Computed values

| formula | symmetry | method | minimum optical phonon frequency ω_min at the Γ point (imaginary modes negative) [cm-1] |
|---|---|---|---|
| Ti4Ag3 | I4/mmm | EAM (force field) | 53.98 |
| VRh8 | I4/mmm | PET-OMAD-S (machine-learned potential) | 140.0 |
| monoclinic Hf2ZrS2Se4 | #12 | MACE-MPA-0+D3(BJ) (machine-learned potential) | 45.23 |
| Mg2CdZn2Se5 | R3m | SevenNet-0 (machine-learned potential) | 26.47 |